(CH3)2NNH2 adsorbed on Ir(111) precovered with 3.1 acac per nm², 1.61 nm² cell, acac: acetylacetonate
functional: optB88-vdW//rev-vdW-DF2
remark: the same calculation in rev-vdW-DF2 missed its lab check on clean surfaces; the layer has a lower arrangement that the search missed; the search may have missed a lower arrangement of the layer; the clean surface's cell may differ in width; it binds differently on the clean surface
change in adsorption energy relative to the clean surface (positive = weaker binding): 1.27 eV

Si₂H₆* → 2 SiH₃* on Si-terminated tetragonal MoSi₂(112) with 19.4 Mo/nm² preadsorbed, surface cell area 1.24 nm²
functional: rev-vdW-DF2
remark: this method missed its lab check on clean surfaces' barriers; the surface itself rearranges; the layer rearranges into a lower form than its reference; an adsorbed state may be short-lived; it may split as it lands; the path may rise further; only an estimate, as no saddle converged; further bonds break past the saddle
reaction barrier measured from the adsorbed reactant: 0.19 eV

am-Ga₂O₃, Ga atom (bonded to 4 O; 3.87 Å from the defect) at an O vacancy holding one H (charge -1; as H on metal; the missing O was bonded to 3 Ga; nearest metals Ga at 1.7 Å, Ga at 1.7 Å, Ga at 2.0 Å, Ga at 3.3 Å and Ga at 3.3 Å)
functional: r2SCAN meta-GGA
remark: not checked against measurements; a learned potential made the glass; metals trap two of the electrons; without the cell's charged background, about 0.2 eV higher per unit of positive charge; with the core hole its sign may differ
ΔEB(Ga 1s, initial state) with respect to the pristine-film Ga average: -0.04 eV
Ga 1s binding energy shift in the initial-state approximation, relative to the same atom without the defect: 0.01 eV

A-type La₂O₃, N–N defect pair (N_O–N_O), charge +1, spin 1/2, on the O site with 6 La at a mean 2.73 Å and the O site with 4 La at a mean 2.39 Å, about Cs symmetry, nucleus: N with 1 N at 1.36 Å and 6 La at 2.65 to 2.94 Å, part of the defect and with the most spin
functional: PBEsol on HSE06 geometries
remark: this charge is never the stable one
isotropic ¹⁴N hfcc: 7.66 MHz
¹⁴N dipolar HFCC A_dip (A∥ = A_iso + 2A_dip): 19.4 MHz
¹⁴N NQCC: -2.96 MHz
Voronoi atomic spin population ρ: 0.427 electrons

Pd_2 cluster on monolayer MoTe₂, lowest-energy structure found, unreacted with the surface
functional: rev-vdW-DF2
remark: the same calculation in r2SCAN+rVV10 missed its lab check
Eb/n relative to isolated adatoms (positive = attractive): -0.07 eV
ΔE for detaching one adatom to infinite separation on the surface: -0.13 eV
energy per atom relative to the bulk metal: 1.57 eV
average binding energy per atom of the supported cluster, free-atom reference (positive = bound): 2.46 eV

zinc-blende GaAs in F4̄3m, #216, B–Cu defect pair (B_Ga–Cu_Ga), charge -1, Cs symmetry, local vibrational mode: the 2nd highest of 3
functional: RPBE at r2SCAN's lattice
harmonic wavenumber for a supercell of 64 lattice sites with single-k-point sampling: 507 1/cm

Ta_Hf–V_S complex in free-standing monolayer 1T-HfS₂
functional: r2SCAN+rVV10
remark: depends on the cell's size; the carrier is lower when delocalised; such values missed their lab check
(0/-1) thermodynamic transition level above the valence band edge: 1.88 eV
(0/-1) thermodynamic transition level below the conduction band edge: -0.26 eV
absolute (0/-1) transition level (vacuum level = 0): -4.83 eV
(-1/-2) thermodynamic transition level above the valence band edge: 2.46 eV
(-1/-2) thermodynamic transition level below the conduction band edge: -0.83 eV
absolute (-1/-2) transition level (vacuum level = 0): -4.25 eV

Co substituting for Ru at the coincidence interface of RuAl(110) with Si-terminated 3C-SiC(111), one solute atom per 1.64 nm², matched at 13:20 surface cells, rotated by 16.1°, SiC strained by 0.8% and -1.3%
functional: r2SCAN meta-GGA
remark: not checked against measurements; an idealized interface, with no sites tried inside the SiC; includes a transfer of charge that parted faces wouldn't have
surface segregation energy from a substitutional site in bulk RuAl to the SiC fracture surface (negative if favorable): 0.74 eV

decomposition of SiH₃CH₃* to SiH₂CH₃* + H* over Co/Si-terminated CoSi(100) in the presence of coadsorbed CO (3.4 nm⁻²), surface cell area 1.17 nm²
functional: optB88-vdW//rev-vdW-DF2
remark: the same calculation in rev-vdW-DF2 missed its lab check on clean surfaces' barriers; the clean surface's value is doubtful
transition-state energy relative to that on the clean surface, both referenced to the gas phase: -0.21 eV

amorphous ZrSiO4, one triplet O2 molecule, at one cell's lowest site, centred 2.66 Å from the nearest atom of the undisturbed glass, closest contact O to O 2.78 Å
functional: rev-vdW-DF2 on r2SCAN+rVV10 geometries
remark: not checked against measurements; a learned potential made the glass; bonds of the glass change; the search can miss sites where the gas takes an electron or reacts
dissolution energy (referenced to the free gas, negative if favorable): -0.12 eV

a single Cu adatom at a close-packed step of Pd(100)
functional: transition-state theory on r2SCAN+rVV10 with PBEsol's prefactor
remark: this method missed its lab check on barriers; the slab's magnetism may be an artefact
terrace diffusion hop rate per path at 25 °C: 0.91 s⁻¹
terrace diffusion hop rate per path at 100 °C: 310 s⁻¹
terrace diffusion hop rate per path at 250 °C: 240000 s⁻¹
terrace diffusion hop rate per path at 400 °C: 9.8e+06 s⁻¹

bare α-Al₂O₃(0001) slab, ordered monolayer of the phosphonic acid C11H26NO3P (R-PO(OH)2 → RPO3H* + H*, R = 11-aminoundecyl, H* on a surface anion)
functional: optB88-vdW on rev-vdW-DF2 geometries
remark: this kind of calculation missed its lab check; at one density or more, protons moved, so the layer isn't quite the equation's product; at one density or more, includes a rearrangement of the surface
surface coverage that minimizes the energy per molecule (out of 2.56, 3.41 and 5.11): 2.56 molecules/nm²

amorphous oxide with a metal composition of In:Ga:Zn = 1:4:1, O atom (neighbours Ga at 1.85 Å (which has 4 O), Ga at 1.90 Å (5 O), In at 2.12 Å (6 O); 3.77 Å from the defect) at an O vacancy (charge +2; the missing O was bonded to 2 Ga and 1 Zn; nearest metals Zn at 2.0 Å, Ga at 2.4 Å, Ga at 3.0 Å, Zn at 3.5 Å and In at 3.6 Å)
functional: r2SCAN meta-GGA
remark: not checked against measurements; a learned potential made the glass; without the cell's charged background, about 0.2 eV higher per unit of positive charge; with the core hole its sign may differ
ΔEB(O 1s, initial state) with respect to the pristine-film O average: -0.47 eV
O 1s binding energy shift in the initial-state approximation, relative to the same atom without the defect: -1.10 eV

polar Pca2₁ ZrO₂ with cation-site fractions of 3.12% Ca and 3.12% W, unstressed, one Zr₃₀CaWO₆₄ SQS, uniform polarization inversion, SA-type oxygen displacement across the cation planes, Pbcm structure on the path
functional: r2SCAN meta-GGA
remark: not checked against measurements
transition-state energy for polarization switching, relative to the initial polar state: 141.8 meV per formula unit
energy of the switched state referenced to the as-built state, dopants staying on the same sites: 0.1 meV per formula unit
spontaneous polarisation along c, taken as half the switched charge: 69.2 μC cm⁻²

the aqueous cleavage of the Si-N bond of Si(OH)2F-NHSiH3 (a cluster model of silicon nitride) by OH⁻ with N(CH3)4⁺, 3 further explicit waters, etchant at 1 mol/L, its parts already together, associative path
functional: ωB97M-V/SMD//B3LYP-D4
remark: this method missed its lab check
electronic energy ΔE of the third reaction intermediate (adduct) measured from the separated reactants: -90.0 kJ mol⁻¹
electronic energy of the fourth transition structure (breaking of the Si–N bond) measured from the reactants at infinite separation: -82.0 kJ mol⁻¹
ΔE_elec of the product complex vs. separated reactants: -122.9 kJ mol⁻¹

Ge-I, N–S defect pair (N_Ge–S_Ge), energetically preferred configuration in each charge state
functional: r2SCAN meta-GGA
lowest principal elastic dipole moment at charge +1 and EF = Ev (positive sign: defect expands the lattice): -15.4 eV
second-largest principal value of the elastic dipole tensor Pij at q = +1 with the Fermi level at the valence band edge (positive sign for expansion): -15.4 eV
P_max(q = +1, EF = E_VBM), largest eigenvalue of the elastic dipole tensor (positive = expansion): 6.8 eV

interstitial H in amorphous In-W oxide (In:W = 14:1), 156-atom sample no. 5, Fermi level at the conduction band minimum, against ½H2
functional: HSE06 hybrid DFT
remark: a learned potential made the glass; the activation energy is too high, to judge by measurements on In-Ga-Zn oxides
sum of the lowest formation energy and the long-range migration barrier, charge +1: -0.16 eV

hexagonal Al₃Ir in P6₃/mmc, #194, self-supporting film (orientation (101̄0), thickness 1.2 nm), atomic layers: 10, termination: Al on both faces
functional: r2SCAN meta-GGA
remark: this method missed its lab check on elements' work functions; partly reconstructed from the ideal cut
WF: 4.19 eV

transfer of one hydrogen atom from N₂H₄* to the surface, leaving NH₂NH*, on Ru(101̄5) initially covered with 1.8 Cp rings/nm², surface cell area 1.69 nm²
functional: rev-vdW-DF2
remark: this method missed its lab check on clean surfaces' barriers; the clean surface's cell may differ in width
transition-state energy relative to that on the clean surface, both referenced to the gas phase: 0.27 eV

amorphous In-Ga oxide (In:Ga = 1:2), O atom (bonded to 1 In and 3 Ga at 1.89 to 2.45 Å), defect-free, quenched sample 7
functional: HSE06 on r2SCAN geometries
remark: such values missed their lab check; a learned potential made the glass
¹⁷O NMR quadrupolar coupling parameter C_Q: 3.40 MHz

amorphous oxide with a metal composition of In:Ga:Zn = 3:1:2, O atom (bonded to 3 In; 3.02 Å from the defect) at interstitial H (charge -1; as H on metal; nearest metals In at 1.8 Å, Zn at 2.0 Å, Ga at 2.7 Å, In at 2.8 Å and Zn at 2.9 Å)
functional: LAK on r2SCAN geometries
remark: such values missed their lab check; a learned potential made the glass; usually not the lowest form at this charge; includes a lasting rearrangement of the glass
¹⁷O NMR quadrupolar coupling parameter C_Q: 4.63 MHz

TiSi₂O₆ in non-crystalline form, one Cl2 molecule, at one cell's bottleneck, in a ring of 1 Ti, 5 Si and 6 O atoms, centred 1.86 Å from the nearest atom of the undisturbed glass, closest contact Cl to O 2.69 Å
functional: PBE0-D3(BJ) on r2SCAN+rVV10 geometries
remark: not checked against measurements; a learned potential made the glass; for the intact gas, which may also react with the glass
permeation barrier (highest point on the lowest-barrier path through the glass, relative to the free gas): 2.01 eV
diffusion barrier (highest point on the lowest-barrier path through the glass, relative to the lowest-energy site): 2.38 eV

hydroxylated anatase TiO₂(001) surface (4.7 terminal OH/nm²), surface O atom (bonded to 2 H and Ti; donating 2 H bonds to O; 0.3 Å above the adsorbate-free surface's top heavy atom) beside reacted HF (split into F (on Ti) and H (on O)), θ = 0.78 nm⁻²
functional: r2SCAN on r2SCAN+rVV10 geometries
remark: the real surface's full reconstruction is left out; other products may be lower
ground-state Bader charge of O: -1.34 e
Bader atomic charge q(O) in the core-hole final state, hole charge counted: -1.05 e

the reaction MoO(CH2CHCH2)* → Mo(CH2CHCH2)* + O* on Mo(111)
functional: rev-vdW-DF2
remark: this method missed its lab check
reaction barrier measured from the adsorbed reactant: 0.73 eV